{"compound": "Mo(110)/amorphous Al2O3/Mo(110) MIM structure", "system": "heterointerface 2", "method": "LAK", "remark": "one small model of the interface; the same calculation in HSE06 failed its lab check on electron barriers", "hole barrier from the Fermi level to the oxide's VBM [eV]": 3.03}
{"compound": "amorphous SiO2 layer between (001)-oriented TaN electrodes with an added O coverage of 4.0 nm⁻²", "system": "heterointerface 2", "method": "r2SCAN", "remark": "one small model of the interface; the same calculation in HSE06 failed its lab check on electron barriers", "hole barrier from the Fermi level to the oxide's VBM [eV]": 3.41}
{"compound": "stack of monoclinic HfO2(010) between W(110) electrodes with 5.6 more O per nm²", "system": "heterointerface 2", "method": "PBEsol", "remark": "one small model of the interface; the same calculation in HSE06 failed its lab check on electron barriers", "hole barrier from the Fermi level to the oxide's VBM [eV]": 2.76}
{"compound": "TiN(001)/a-Al2O3/TiN(001) stack", "system": "heterointerface 1", "method": "PBEsol", "remark": "one small model of the interface; the same calculation in HSE06 failed its lab check on electron barriers", "hole barrier from the Fermi level to the oxide's VBM [eV]": 3.58}
{"compound": "amorphous Al2O3 layer between (001)-oriented TaN electrodes with an added O coverage of 4.8 nm⁻²", "system": "heterointerface 1", "method": "HSE06", "remark": "one small model of the interface; this method failed its lab check on electron barriers", "hole barrier from the Fermi level to the oxide's VBM [eV]": 3.91}
{"compound": "stack of monoclinic HfO2(010) between TiN(001) electrodes with 3.7 more O per nm²", "system": "heterointerface 2", "method": "HSE06", "remark": "one small model of the interface; this method failed its lab check on electron barriers", "hole barrier from the Fermi level to the oxide's VBM [eV]": 3.72}
{"compound": "Ru(0001)/amorphous HfO2/Ru(0001) MIM structure", "system": "heterointerface 2", "method": "LAK", "remark": "one small model of the interface; the same calculation in HSE06 failed its lab check on electron barriers", "hole barrier from the Fermi level to the oxide's VBM [eV]": 2.34}
{"compound": "Pt(111)/amorphous Al2O3/Pt(111) MIM structure", "system": "heterointerface 1", "method": "PBEsol", "remark": "one small model of the interface; the same calculation in HSE06 failed its lab check on electron barriers", "hole barrier from the Fermi level to the oxide's VBM [eV]": 1.46}
{"compound": "stack of monoclinic HfO2(001) between TaC(001) electrodes", "system": "heterointerface 1", "method": "PBEsol", "remark": "one small model of the interface; the same calculation in HSE06 failed its lab check on electron barriers", "hole barrier from the Fermi level to the oxide's VBM [eV]": 3.52}
{"compound": "stack of monoclinic HfO2(001) between TaN(001) electrodes", "system": "heterointerface 2", "method": "r2SCAN", "remark": "one small model of the interface; the same calculation in HSE06 failed its lab check on electron barriers", "hole barrier from the Fermi level to the oxide's VBM [eV]": 4.14}
{"compound": "Pt(111)/amorphous SiO2/Pt(111) MIM structure", "system": "heterointerface 1", "method": "HSE06", "remark": "one small model of the interface; run without spin; this method failed its lab check on electron barriers", "hole barrier from the Fermi level to the oxide's VBM [eV]": 3.58}
{"compound": "stack of monoclinic HfO2(001) between Ti3AlC(001) electrodes", "system": "heterointerface 2", "method": "HSE06", "remark": "one small model of the interface; run without spin; this method failed its lab check on electron barriers", "hole barrier from the Fermi level to the oxide's VBM [eV]": 4.82}
{"compound": "a stack of orthorhombic Hf0.5Zr0.5O2 between W(001) electrodes with 6.0 more O per nm²", "system": "interface 1", "method": "HSE06", "remark": "one small model of the interface; this method failed its lab check on electron barriers", "hole barrier from the Fermi level to the oxide's VBM [eV]": 3.97}
{"compound": "a stack of orthorhombic Hf0.5Zr0.5O2 between TiN(111) electrodes with 5.6 more O per nm²", "system": "interface 1", "method": "r2SCAN", "remark": "one small model of the interface; the same calculation in HSE06 failed its lab check on electron barriers", "hole barrier from the Fermi level to the oxide's VBM [eV]": 4.30}
{"compound": "W(110)/amorphous Al2O3/W(110) MIM structure", "system": "heterointerface 1", "method": "HSE06", "remark": "one small model of the interface; this method failed its lab check on electron barriers", "hole barrier from the Fermi level to the oxide's VBM [eV]": 3.97}